DFT results

cubic BN, Cl on the N site, [defect] = 1×10²⁰ cm⁻³, q = +2, ignoring scattering from mobile carriers; r2SCAN + T-matrix and Boltzmann transport (remark: this method missed its lab check on dopants that give free carriers; the defect's scattering is probably a little low); lattice thermal conductivity κL at 300 K including only the force-constant perturbation of the defect 601 W/(m·K)
amorphous SiO2 with a methylated surface, used as a model of SiOCH, having 2.8 Si-CH3 and 1.4 OH per square nanometer, bis(cyclopentadienyl)dihydridomolybdenum adsorbed, cell footprint 1.45 nm²; rev-vdW-DF2//r2SCAN+rVV10 (remark: not checked against measurements; one patch of a glass that a learned potential made; the slab may have a lower form); non-dissociative adsorption energy (negative if bound) -0.80 eV
the reaction cyclo[CH(O)CHCHCHCH]* → CHCHCHCH(CH)O* on Mo(111); harmonic transition-state theory on rev-vdW-DF2 (remark: this method missed its lab check on barriers); log10 of the forward rate coefficient in s⁻¹ at 200 °C 3.8; log10 of the forward rate coefficient in s⁻¹ at 300 °C 5.5; log10 of the forward rate coefficient in s⁻¹ at 400 °C 6.7; common logarithm of the rate constant of the back reaction in s⁻¹ at 300 °C 3.5
GaAs, As vacancy, charge -1, atom: As with 4 Ga at 2.44 to 2.49 Å, 4.0 Å from the defect; r2SCAN (remark: the vacancy's electrons may be shared out unevenly); ground-state q_Bader(As) -0.67 e; defect-induced change in the Bader charge on arsenic 0.00 e